DFT results

According to transition-state theory on r2SCAN+rVV10, HfCl4 adsorbed on a full inhibitor layer of 1,2,4-triazole (bound by triazole → C2H2N3* + ½ H2; 5.4 per nm²), less one molecule per cell, on clean Cu(111) (1.48 nm² surface unit cell) (remark: not checked against measurements; the inhibitors move aside, over an unknown barrier; with estimated vibrations) has a molecular desorption activation energy from the local Arrhenius slope at 250 °C of 1.85 eV, a log10 of the desorption prefactor of the molecularly adsorbed species in s⁻¹ at 250 °C of 16.8, a log10[k_des,mol (s⁻¹)] at 150 °C of -5.2, a log10[k_des,mol (s⁻¹)] at 250 °C of -1.0 and a log10[k_des,mol (s⁻¹)] at 350 °C of 1.8.
At the r2SCAN+rVV10//rev-vdW-DF2 level, the surface reaction cyclo[C(CH2CH3)CH2CH2CH2CH](ads) → cyclo[C(CH2CH3)CH2CH2CHCH](ads) + H(ads) on IrSi(011) (Si termination, b < a < c setting) (remark: not checked against measurements) shows a ΔEr (each adsorbed species calculated separately) of -0.51 eV.
According to r2SCAN ΔSCF on r2SCAN+rVV10 geometries, a Cl atom (bonded to Hf; one of 2 alike) of intact adsorbed HfCl4 on monoclinic HfO2(-111) hydroxylated to 2.3 bridged and 2.3 terminal OH groups/nm² (at a coverage of 0.76/nm²) (remark: its lab check passed, but had no case like this; partly dissociated, with a bond stretched by over 18%; at best metastable, as a reacted form is lower; a bond of the surface opens) has a binding energy Eb of the chlorine 2p3/2 level with respect to the vacuum level of the surface without adsorbates (calibrated to one measured line) of 203.18 eV.
At the r2SCAN+rVV10 level, LaScO3 crystallized in a perovskite lattice ((001) epitaxial film at a biaxial misfit strain of +3%, P21/m phase) (remark: not checked against measurements) shows an O weight at the valence band maximum (VBM) of 0.95, a Sc contribution to the conduction band minimum of 0.60 and a La contribution to the conduction band minimum of 0.35.